Formula; Space group; Theory; Result; lab value
FeCo4Pt; P-6; r2SCAN meta-GGA; "density 11.39 g/cm^3; decomposition energy (negative if stable) 125 meV/atom; atomization energy per atom 4.90 eV per atom; DOS at the Fermi level 0.78 per eV per atom"; -
PbSi6; P-3m1; r2SCAN meta-GGA; "density 4.06 g/cm^3; decomposition energy (negative if stable) 26 meV/atom"; -
In3GaSb4; I-42m; r2SCAN+rVV10; "density 5.67 g/cm^3; decomposition energy (negative if stable) 5 meV/atom; atomization energy per atom 2.97 eV per atom"; -
SrIn2WTe6; P-1; r2SCAN meta-GGA; "density 5.91 g/cm^3; decomposition energy (negative if stable) 52 meV/atom; atomization energy per atom 3.45 eV per atom; DOS at the Fermi level 0.02 per eV per atom"; -
NiS; Fm-3m; r2SCAN+rVV10; "density 5.44 g/cm^3; atomization energy per atom 4.46 eV per atom; DOS at the Fermi level 0.037 per eV per atom"; "NiS (millerite, R3m): density 5.5 g/cm³ (specific gravity); NiS (phase not stated): cohesive energy 797 kJ/mol, or 4.13 eV per atom (heats of formation)"
Li5Co5Fe2Al2O14; P2/m; r2SCAN+U; "density 4.85 g/cm^3; decomposition energy (negative if stable) 26 meV/atom"; -
Sc6RuTe2; P-62m; r2SCAN meta-GGA; "density 5.23 g/cm^3; decomposition energy (negative if stable) -8 meV/atom; atomization energy per atom 4.68 eV per atom; DOS at the Fermi level 0.96 per eV per atom"; -
Zn2Ga3Ge5; P-1; r2SCAN meta-GGA; "density 5.88 g/cm^3; decomposition energy (negative if stable) 53 meV/atom; atomization energy per atom 3.03 eV per atom; DOS at the Fermi level 0.19 per eV per atom"; -
Sr2V5O9; P4/mmm; r2SCAN meta-GGA; "density 5.50 g/cm^3; decomposition energy (negative if stable) 2 meV/atom; atomization energy per atom 6.04 eV per atom; DOS at the Fermi level 0.32 per eV per atom"; -
RuPoBr6; R-3; r2SCAN+rVV10; "density 5.93 g/cm^3; decomposition energy (negative if stable) 77 meV/atom; atomization energy per atom 2.63 eV per atom"; -
Ti3Fe3BeSi2; P-62m; r2SCAN meta-GGA; "density 5.47 g/cm^3; decomposition energy (negative if stable) 50 meV/atom; atomization energy per atom 5.07 eV per atom; DOS at the Fermi level 0.50 per eV per atom"; -
VSbF8; P1; r2SCAN+rVV10; "density 3.40 g/cm^3; decomposition energy (negative if stable) 51 meV/atom; atomization energy per atom 4.25 eV per atom"; -
Al2WO5; Pnnm; r2SCAN meta-GGA; "density 5.56 g/cm^3; decomposition energy (negative if stable) 152 meV/atom; atomization energy per atom 6.38 eV per atom"; -
W2Si2O7; C2/m; r2SCAN+U; "density 6.85 g/cm^3; decomposition energy (negative if stable) 144 meV/atom"; -
B2O3-I; -; r2SCAN meta-GGA; "density 2.53 g/cm^3; decomposition energy (negative if stable) -1553 meV/atom; atomization energy per atom 6.72 eV per atom"; density 2.56 g/cm³ (B2O3-I (hexagonal)), cohesive energy 6.4718 eV per atom (hexagonal, 0 K)
CsMn2SbBr2; Cm; r2SCAN meta-GGA; "density 4.56 g/cm^3; decomposition energy (negative if stable) 79 meV/atom; atomization energy per atom 3.08 eV per atom; DOS at the Fermi level 0.13 per eV per atom"; -